## MgAu2O4 (space group I41/a)
r²SCAN results
electron effective mass: 3.90 m₀

## LiAg3Ir2O6 (space group C2/m, #12)
r²SCAN results
interband contribution to ε2 at 3 eV: 6.5
interband contribution to ε2 at 5 eV: 5.3

## V2CuAu (space group P4mm, #99)
r²SCAN results
ρλ along the worst axis: 93.0 ×10⁻¹⁶ Ω m²
spin polarization of the current: 4 %

## Ca2AuGa12 (space group P4/mmm, #123)
r²SCAN results
average atomic basin volume of calcium from Bader analysis: 14.7 Å3
average atomic basin volume of gold from Bader analysis: 23.9 Å3
average atomic basin volume of gallium from Bader analysis: 20.1 Å3

## CaHf2Pd3 (space group P4/mmm, #123)
r²SCAN results
computed band gap in the presence of spin-orbit coupling: 0.00 eV

## FeSnSbO6 (space group P42nm, #102)
r2SCAN+U results
occupation n_3d per Fe atom: 5.6
barycentre of the filled part of the Fe 3d band referenced to the valence band edge Ev: -5.74 eV
occupation n_5s per Sn atom: 0.6
barycentre of the filled part of the Sn 5s band referenced to the valence band edge Ev: -6.76 eV
occupation n_5p per Sn atom: 0.9
barycentre of the filled part of the Sn 5p band referenced to the valence band edge Ev: -4.21 eV

## Fe4OF6 (space group C2/c, #15)
r2SCAN+U results
incompressibility: 117 GPa

## GdNi2Ir3 (space group P6/mmm, #191)
HSE results
computed electronic band gap: 0.00 eV

## Rb2HI (space group R-3m, #166)
r2SCAN+rVV10 results
formation energy from the elements: -0.95 eV per atom

## Ca2Cu5Ga4 (space group Fmmm, #69)
r²SCAN results
electric field gradient Vzz at Ca: 1.69 ×10²¹ V/m²
quadrupole asymmetry parameter for calcium: 0.23
magnitude of CQ(Ca): 1.67 MHz
maximum calcium nuclear quadrupole resonance (NQR) frequency: 0.355 MHz
electric field gradient Vzz at Ga: -8.54 ×10²¹ V/m²
quadrupole asymmetry parameter for gallium: 0.36

## Ta2NbMo (space group Fm-3m)
r²SCAN results
volume-normalized absorption cross section of a small nanosphere in water (400–700 nm): 14 μm²/μm³
volume-normalized absorption cross section of a small nanosphere in water (700–1350 nm): 4.6 μm²/μm³

## PdPtAg2 (space group R3m, #160)
r²SCAN results
average Pd Bader charge: -0.12 e
average Pt Bader charge: -0.23 e
average Ag Bader charge: 0.18 e

## C15H12N2OS (space group P-1, #2)
r²SCAN results
r2SCAN band gap before spin-orbit correction: 2.83 eV

## ScMgRhZn (space group F-43m, #216)
r²SCAN results
computed electronic band gap: 0.00 eV

## TlAg2RuF8 (space group P2/m, #10)
HSE results
computed Eg (direct): 0.33 eV

## HfAu8Zn2 (space group C2/m, #12)
r²SCAN results
unscreened Drude plasma frequency ħω_p: 4.52 eV
lowest unscreened intraband plasma energy over electric-field directions: 3.93 eV
plasmonic quality factor −ε1/ε2 at 633 nm: 0.41
αs (opaque sample): 35 %
T_vis of a 10 nm film: 19 %
energy width ΔE of the hyperbolic window: 0.00 eV